Within revTPSS, W2TiRuO8 (Cm, monoclinic) is found to have a density of states within about 0.4 eV of the Fermi energy of 0.280 states/eV per atom.
Within WC, MgNi4S6 (R-3, rhombohedral) is found to have a density of states within about 0.4 eV of the Fermi energy of 0.606 states/eV per atom.
Within AM05, Hf8C3N3 (C2/m) is found to have a density of states within about 0.4 eV of the Fermi energy of 0.439 states/eV per atom.
Within rev-vdW-DF2, W2MoReS8 (P-6m2, hexagonal) (strained +4.5% in shear between [1-100] and [11-20]) is found to have a density of states within about 0.4 eV of the Fermi energy of 0.296 states/eV per atom, an E(ε) − E(0) of 8.168 meV per atom and a shearing stress of 3.196 GPa.
Within GGA-PBEsol, WMo7Ir5Pt3 (Pm, monoclinic) (+2% uniaxial strain parallel to [001]) is found to have a density of states within about 0.4 eV of the Fermi energy of 0.600 states/eV per atom, an E(ε) − E(0) of 8.084 meV per atom and an axial stress under uniaxial loading (tensile positive) of 8.890 GPa.
Ni3AgN (P4/mmm, tetragonal) (in the Mn3AgN lattice) was studied in GGA-PBEsol, where its density of states within about 0.4 eV of the Fermi energy equals 1.008 states/eV per atom.
Within r²SCAN, CsLuAg8Sb4 (C2/m, monoclinic) is found to have a density of states within about 0.4 eV of the Fermi energy of 0.202 states/eV per atom.
LuBi2 (Cmce, orthorhombic) was studied in PW91, where its density of states within about 0.4 eV of the Fermi energy equals 0.448 states/eV per atom.
Within r²SCAN, PdAs2 (Pa-3, cubic) is found to have a density of states within about 0.4 eV of the Fermi energy of 0.219 states/eV per atom, a G_Hill of 63.21 GPa, an aggregate Young's modulus Y (VRH) of 161.5 GPa, an elastic constant C11 of 250.1 GPa, an elastic constant C12 of 56.33 GPa and an elastic constant C44 of 47.18 GPa.
Within r²SCAN, TaNb2Co3 (P4/mmm, tetragonal) (in the ferromagnetic phase) is found to have a density of states within about 0.4 eV of the Fermi energy of 0.463 states/eV per atom, a spin polarisation of the electronic states near the Fermi level of 38.30 % and a max. atomic spin moment ms of 1.662 μ_B.
Within r²SCAN, Fe2IrPd (P4/mmm) (-1.6% biaxial strain in the (001) plane) (remark: doubtful: the average over energy may be far from the value at the Fermi level itself, and can even change the other way) is found to have a density of states within about 0.4 eV of the Fermi energy of 0.543 states/eV per atom.
Within r²SCAN, TaVMo2Se8 (P-6m2, hexagonal) is found to have a density of states within about 0.4 eV of the Fermi energy of 0.254 states/eV per atom, a spin polarisation of the electronic states near the Fermi level of -6.45 % and a max. atomic spin moment ms of 1.057 μ_B.
MnPt2Ni9 (P-3m1, trigonal) was studied in DFT-LDA, where its density of states within about 0.4 eV of the Fermi energy equals 1.416 states/eV per atom, its spin polarisation of the electronic states near the Fermi level equals -27.13 % and its max. atomic spin moment ms equals 3.136 μ_B.
CoNb3S6 (P6322, hexagonal) ((0001)-plane biaxial strain: +3%, cell clamped out of plane) was studied in GFN1-xTB (tight binding), where its density of states within about 0.4 eV of the Fermi energy equals 0.921 states/eV per atom, its E(ε) − E(0) equals 13.56 meV per atom and its mean in-plane stress σ∥ (positive = tensile) equals 4.196 GPa.
Within GFN1-xTB (tight binding), TaNb3S8 (R3m, rhombohedral) is found to have a density of states within about 0.4 eV of the Fermi energy of 0.868 states/eV per atom, an elastic constant C11 of 121.0 GPa, an elastic constant C12 of 42.43 GPa, an elastic constant C13 of 18.00 GPa, an elastic constant C33 of 153.1 GPa and an elastic constant C44 of -15.39 GPa.
Bi2Se (P-3m1) (+2% biaxial strain in the (10-10) plane) was studied in r²SCAN (remark: doubtful), where its density of states within about 0.4 eV of the Fermi energy equals 0.440 states/eV per atom and its E(ε) − E(0) equals 4.154 meV per atom.